Calculations on SrAg4Zn [P-6m2] (+1% biaxial strain in the (0001) plane) with WC yield a calculated E_g of 0.0 eV. Calculations on vanadium(II) selenide [P63/mmc, No. 194] (biaxially strained by +2.4% in the (10-10) plane, cell otherwise fixed) with HISS (remark: not the ground state) yield a magnetic moment per atom of 1.5 μB/atom. Calculations on LuSe5 [Cmcm, No. 63] ((010) in-plane biaxial strain of -3%) with optB88-vdW yield an average DOS within approximately ±0.4 eV of the Fermi level of 0.408 states/eV per atom. Calculations on Ca2O6SbSc [Fm-3m, No. 225] with HSE06 hybrid DFT yield a calculated minimum direct energy gap of 5.593 eV.